We ran DFT-PBEsol on a (111) thin film of molybdenum (around 8 angstroms thick, outermost molybdenum swapped out for niobium) and found that its vacuum work function is 3.65 eV.
When hexagonal NbMoN2(11-20) in P-6m2 (film thickness 4.4 Å) is calculated with DFT-PBEsol, the vacuum work function is 4.09 eV.
We ran DFT-PBE on the (010) surface of ZrTiSi2 in Pmc21 (5.1 Å film) and found that its vacuum work function is 3.91 eV.
We ran PW91 on a (010) thin film of NiCu5 (around 11 angstroms thick, outermost copper swapped out for gold) and found that its vacuum work function is 5.11 eV.
When a 2D sheet of tetragonal cupric selenide in P4/nmm (4L) is calculated with PBE+D3(BJ), the vacuum work function is 5.50 eV.
We ran DFT-r2SCAN on monoclinic ordered HfTa0.5Nb0.5C2(010) in C2/m (film thickness 6.4 Å) and found that its vacuum work function is 3.66 eV.
When trigonal ordered Ba0.5Ca0.5Ga2P2(11-20) in P-3m1 (film thickness 5.9 Å) is calculated with revPBE, the vacuum work function is 3.46 eV.
We ran DFT-r2SCAN on tetragonal ZrTaC2(110) in P4/mmm (film thickness 4.6 Å) and found that its vacuum work function is 2.93 eV.